- Cd3 Se4 Zn1 in Pc, #7: PET-OMat-S (machine-learned potential) formation energy per atom -0.64 eV atom⁻¹